According to r2SCAN meta-GGA, Na₆ZnS₄ (space group P6₃mc) has an energy of formation of -1.3 eV per atom.
According to GGA-PBE, YTaSe₆ (space group Pm) (remark: doubtful: it includes the strain energy of another functional's geometry) has an energy of formation of -0.8 eV per atom.